Calculated properties

DFT-PBE run on MgCu2-type Fe2Y, Zr-for-Y substitution, site fraction 1/8 finished: DOS within ~0.4 eV of E_F = 0.927 states/eV per atom, spin polarization ratio near the Fermi energy = -21.06 %, net spin magnetic moment per cell = 25.5 μB, highest spin moment of any atom = 1.950 μB
DFT-PBEsol run on LiHS (space group Ama2), neutral Li vacancy, 48-atom cell, from the pure elements finished: energy of formation = 3.68 eV
DFT-PBEsol run on C3N3Nb4V2 (space group C2/m), (100) slab, 9.1 Å slab finished: computed band gap = 0.00 eV
MACE-MPA-0 (machine-learned potential) run on YRh2Si2 (space group I4/mmm), Co substituting for Rh, 1 in 10 finished: substitution energy = 0.86 eV
revPBE+D3(BJ) run on Al5As5InP (space group Cm) finished: computed band gap = 1.54 eV
DFT-PBEsol run on ordered Sn0.0625Ge0.1875Si0.75 (space group Cm), P-for-Si substitution (site 1 of 12), site fraction 1/36 finished: lattice parameter a = 16.88 angstrom, b lattice parameter = 3.943 angstrom, lattice parameter c = 12.97 angstrom, ⟨d⟩ from the doped site to its 4 NNs = 2.343 angstrom, volume change per atom = -0.608 %
DFT-PBE run on AlAs2Ga2Sb (space group Cm), Ge-for-Sb substitution, site fraction 1/6 finished: substitution energy = 0.55 eV
DFT-PBE run on ordered Ta0.5Nb0.5Ga3 (space group C2/m), (010) slab, 9.6 Å slab finished: work function = 4.32 eV
vdW-DF-cx run on CN2Nb2Ta (space group Immm), (010) slab, 8.8 Å slab (remark: doubtful: it includes the strain energy of another functional's geometry) finished: surface energy = 1.66 J/m^2
DFT-PBE run on Al2GaP2As (space group Imm2), (010) surface, 7.9 Å film finished: conduction band minimum below the vacuum level = 4.20 eV
DFT-PBEsol run on N2OSi2, thin film exposing the (110) face, roughly 9 Å in thickness, outermost N sites occupied by P finished: ionization potential = 5.82 eV
DFT-PBEsol run on Co2Fe3 (space group Fmmm) (remark: doubtful) finished: DOS within ~0.2 eV of E_F = 1.560 states/eV per atom, spin polarization ratio near the Fermi energy = -15.77 %
DFT-PBEsol run on CdMgCl4 (space group I-4) finished: lattice parameter a = 5.594 angstrom, lattice parameter c = 11.03 angstrom
DFT-r2SCAN run on As2FeMo (space group Pmn21), (100) slab, 10.0 Å slab finished: work function = 4.54 eV
SevenNet-0+D3(BJ) (machine-learned potential) run on Mg4H2O5 (space group P-3m1) finished: volume per atom = 8.7 Å^3/atom
r2SCAN+rVV10 run on rock-salt AsY (space group Fm-3m), (001) slab, 23.0 Å slab (remark: doubtful: it includes the strain energy of another functional's geometry) finished: surface energy = 0.89 J/m^2
DFT-r2SCAN run on CN2Ti3 (space group C2/m), (100) slab, 4.5 Å slab finished: DOS within ~0.2 eV of E_F = 0.404 states/eV per atom
DFT-PBEsol run on Al3As4Ga2Sb (space group R3m), (11-20) slab, 8.2 Å slab finished: average nearest-neighbor distance = 2.464 angstrom, height difference between the highest and lowest nuclei in the film = 7.342 angstrom, smallest interatomic separation = 2.422 angstrom
HSE06@PBE run on diamond cubic Si (space group Fd-3m), (001) surface, 5.4 Å film, hydrogen-capped finished: ionization potential = 5.78 eV
PET-OMat-S (machine-learned potential) run on GeSi4C4Sn (space group P3m1), P substituting for C (site 1 of 4), 1 in 12 finished: substitution energy = 0.81 eV
PBE+D3(BJ) run on BiSbSe3 (space group R3m), isolated sheet, 2 ML (remark: doubtful) finished: conduction band minimum below the vacuum level = 5.06 eV
DFT-PBE run on TaV (space group P21/m) finished: computed band gap = 0.00 eV
DFT-HSE06 run on Cd3Hg3SSe2Te3 (space group Cm) finished: computed band gap = 0.16 eV
DFT-r2SCAN run on N2TaW (space group P3m1), (11-20) slab, 6.1 Å slab finished: conduction band minimum below the vacuum level = 3.79 eV
DFT-PBEsol run on AgAs2PtSr2 (space group P-6m2), neutral Pt vacancy, 24 atoms/cell (remark: doubtful: the average over energy may be far from the value at the Fermi level itself, and can even change the other way) finished: DOS within ~0.4 eV of E_F = 0.271 states/eV per atom
DFT-r2SCAN run on ordered Sc0.8Al0.2N (space group C2/m), neutral Sc vacancy (site 1 of 2), 30 atoms/cell (remark: doubtful: the moment doesn't fit the electron count, so bands are partly filled on this k-mesh) finished: net spin magnetic moment per cell = 1.295 μB, highest spin moment of any atom = 0.235 μB
DFT-r2SCAN run on Ac3In (space group P63/mmc), neutral In vacancy, 24-atom cell finished: DOS within ~0.4 eV of E_F = 1.189 states/eV per atom
PET-OMat-S (machine-learned potential) run on AlGaNiRu (space group P4mm) finished: elastic stiffness coefficient c44 = 88.91 GPa, Poisson's ratio ν_H in the Hill approximation = 0.291, polycrystalline P-wave velocity = 5.829 km/s, isotropic aggregate V_S = 3.166 km/s, Debye temperature derived from elastic moduli = 446.9 K
PW91 run on ordered Hf0.5Zr0.5C (space group P4/mmm) finished: DOS within ~0.2 eV of E_F = 0.139 states/eV per atom
DFT-PBEsol run on HfO4Sn (space group Cmmm), (010) slab, 10.2 Å slab finished: average nearest-neighbor distance = 2.017 angstrom, height difference between the highest and lowest nuclei in the film = 9.516 angstrom, smallest interatomic separation = 1.966 angstrom
DFT-PBE run on rock-salt HfN (space group Fm-3m), (001) surface, 4.5 Å film finished: average nearest-neighbor distance = 2.250 angstrom, height difference between the highest and lowest nuclei in the film = 2.378 angstrom, smallest interatomic separation = 2.250 angstrom
AM05 run on Au3W (space group Fm-3m) (remark: doubtful: the cell and its end members may not have kept one structure) finished: mixing enthalpy (reference states: Au and W, both in space group Im-3m) = 524.1 meV/atom